First-principles data

Crystal & System & Method & Remark & Mean tilt of the tails from the surface normal [degrees] \\
\hline
clean molybdenum (110) surface & ordered monolayer of the carboxylic acid C8H8O2 (R-COOH → RCOO* + ½ H2, R = benzyl), 4.09 molecules per nm², 2 per cell & rev-vdW-DF2 & this kind of calculation missed its lab check; such tilts were far too large; a carboxylate has bent over, and binds through its carbon too & 29.5 \\
α-quartz SiO2(10-10) with 7.6 vicinal silanols per nm² & ordered monolayer of the silanetriol C10H7F17O3Si (O-H* + R-Si(OH)3 → O-Si(OH)2R* + H2O, R = 1H,1H,2H,2H-perfluorodecyl), 2.55 molecules per nm², 2 per cell & rev-vdW-DF2 & this kind of calculation missed its lab check; such tilts were far too large; the silanes aren't cross-linked & 43.5 \\